baddeleyite-type hafnium(IV) oxide, tungsten atom occupying a hafnium lattice site next to a lanthanum atom occupying a hafnium lattice site (W_Hf–La_Hf), charge 0, spin 1/2, about C1 symmetry, nucleus: W with 7 O at 1.92 to 2.23 Å, part of the defect and with the most spin / DD-PBE0 on HSE06 geometries / net spin on the atom (in its Voronoi cell) 0.737 electrons
4H-SiC in P63mc, Sc on Si's site next to interstitial O, 4H polytype, charge +1, spin 1, on the quasi-cubic site of Si, about C1 symmetry, nucleus: Si with 4 C at 1.83 to 1.88 Å, 1.83 Å from the atom with the most spin, mean of 2 alike / r²SCAN on HSE06 geometries (remark: the ground state is unsure) / net spin on the atom (in its Voronoi cell) 0.003 electrons